DFT results

compound, case, functional, remark, "surface formation energy (mean of both faces, relative to the crystal and free H2O at 0 K) [J/m²]", E − E_ref (ref.: bulk monoclinic P21/c with isolated H2O at 0 K) [meV per cation], E(parent bulk) − E(monoclinic P21/c bulk) [meV per cation]
a free-standing (001) film of 6 cation layers cut from polar orthorhombic (Pca21) ZrO2, "polar axis c, in-plane lattice relaxed, with areas as cut, with 1 × (OH⁻ added on the positive face and H⁺ added on the negative face) per 27 Å² cell", PBEsol on r²SCAN+rVV10 geometries, not checked against measurements, 1.1, 360.8, 52.3